How well do first-principles methods describe A15 W3Si?

Density: calculated: GGA-PBEsol 16.32 g/cm³; GGA-PBE 15.93 g/cm³; r²SCAN 16.22 g/cm³ | expt.: 16.2 g/cm³ (X-ray)
Band gap: calculated: r2SCAN-L 0.00 eV; WC 0.00 eV; HSE 0.00 eV; MS2 0.00 eV; vdW-DF3-opt1 0.00 eV; r2SCAN+D3(BJ)-ATM+SOC 0.00 eV; MS-PBEl 0.00 eV; GGA-PBE 0.00 eV; PBEsol+SOC 0.00 eV; GGA-PBEsol 0.00 eV; AM05 0.00 eV; rev-vdW-DF2 0.00 eV; r²SCAN 0.00 eV; DFT-LDA 0.00 eV | expt.: 0 eV (A15, a metal, no gap)